[r2SCAN meta-GGA] beta-Si₃N₄, oxygen-oxygen pair (O_N–Oᵢ), q = -3, 3-fold coordinated N site, host N–Si bond lengths 1.73–1.74 Å (remark: such values missed their lab check): N 1s EB(defective) − EB(pristine) in the initial-state picture for an atom 2.6 Å from the defect centre = -2.15 eV, nitrogen 1s initial-state core-level shift (CLS) in binding energy with respect to the pristine crystal, for the one atom with the lower value among 2 inequivalent types 2.7 Å from the center of the defect = -2.02 eV, initial-state N 1s core-level shift (CLS, binding-energy scale) from pristine bulk for one atom in the shell 2.7 Å from the defect center, higher in value of the shell's 2 site classes = -1.66 eV, N 1s EB(defective) − EB(pristine) in the initial-state picture for an atom 2.8 Å from the defect centre = -2.48 eV, nitrogen 1s initial-state core-level shift (CLS) in binding energy with respect to the pristine crystal, for the one atom with the lower value among 2 inequivalent types 2.9 Å from the center of the defect = -2.04 eV, initial-state N 1s core-level shift (CLS, binding-energy scale) from pristine bulk for one atom in the shell 2.9 Å from the defect center, higher in value of the shell's 2 site classes = -1.88 eV
[r2SCAN meta-GGA] GaN, aluminum-fluorine pair (Al_Ga–Fᵢ), defect charge of +1 (remark: such values missed their lab check): N 1s EB(defective) − EB(pristine) in the initial-state picture for an atom 1.9 Å from the defect centre = -0.01 eV, N 1s EB(defective) − EB(pristine) in the initial-state picture for an atom 2.1 Å from the defect centre = 0.11 eV, N 1s EB(defective) − EB(pristine) in the initial-state picture for an atom 2.2 Å from the defect centre = 0.13 eV, N 1s EB(defective) − EB(pristine) in the initial-state picture for an atom 2.4 Å from the defect centre = 2.78 eV, N 1s EB(defective) − EB(pristine) in the initial-state picture for an atom 3.3 Å from the defect centre = 0.63 eV, ΔEB(N 1s) relative to the perfect crystal (initial state, mean of 2 atoms 3.5 Å from the defect centre) = 0.48 eV